At the r²SCAN level, Hf2ZrTiO8 [R3m] (at 4 GPa) shows a calculated minimum direct band gap of 2.447 eV.

At the PBE level, tetragonal Gd-Na-In-Hg compound GdNaInHg [P4/nmm] shows a calculated band-gap energy of 0.0 eV.

According to PET-OMat-S (machine-learned potential), hcp Cu [P6₃/mmc] (+1.2% biaxial strain parallel to (112̄0)) (remark: without LO-TO splitting) has a highest optical phonon frequency at Γ of 232 cm⁻¹.

At the PBEsol level, Mn3Sn [P63/mmc] (spins alternating (0001) planes) shows a crystal density of 8.845 g cm⁻³ and a mean nearest-neighbour (NN) spacing of 2.522 angstrom.

According to PBE, cubic Mg-Al compound MgAl₂ [Fd3̄m] (+1.5% biaxial strain parallel to (001)) has a D(E) averaged from about 0.2 eV below to about 0.2 eV above E_F of 0.354 states/eV per atom, a total energy per atom referenced to zero strain of 2.205 meV atom⁻¹ and a half-trace of the in-plane stress tensor (compression negative) of 1.332 GPa.

According to HSE06, Rb2Ni3S4 [Fmmm] (-2.25% uniaxial strain along [010]) has a calculated band-gap energy of 2.2 eV.

According to LDA, orthorhombic Sr-Hf-Mn-Ga compound SrHfMn₂Ga₁₀ [Pmmm] has a volume per atom of 16 A^3/atom.

At the PBE level, rhombohedral As shows a softest optical mode frequency at q = 0 (negative if unstable) of 180.4 cm⁻¹.

According to PBEsol, NaTlO [P63mc] has a volume per atom of 20 A^3/atom.

According to TPSS, B20 NiSi [P2₁3] has a D(E) averaged from about 0.2 eV below to about 0.2 eV above E_F of 0.328 states/eV per atom.

At the r²SCAN level, orthorhombic potassium tantalum niobium oxide K₂TaNbO₆ [Pmm2] shows a unit-cell parameter a of 3.988 angstrom, a b-axis length of 7.977 angstrom, a c of 4.039 angstrom, a crystal density of 5.791 g cm⁻³ and a mean nearest-neighbour (NN) spacing of 2.114 angstrom.

According to PET-OMat-S (machine-learned potential), LiZr2S4 [C2/m] (-2.4% biaxial strain in the (100) plane) has a volume per atom of 20 A^3/atom.

According to MACE-MPA-0 (machine-learned potential), hexagonal copper indium aluminum oxide Cu₂InAlO₄ [P6̄m2] (under 4 GPa) has a volume per atom of 12 A^3/atom.

At the PBEsol level, rhombohedral scandium bismuth iron oxide ScBiFe₂O₆ [R3] shows a formation enthalpy of -1.8 eV atom⁻¹.

At the WC level, orthorhombic Co-Cu compound CoCu [Cmmm] (remark: doubtful: it includes the strain energy of another functional's geometry) shows a formation enthalpy of 0.2 eV atom⁻¹.

At the PBE level, orthorhombic tantalum chromium manganese carbide Ta₆Cr₃Mn₃C₂ [Imm2] shows a highest spin moment of any atom of 1.380 μ_B.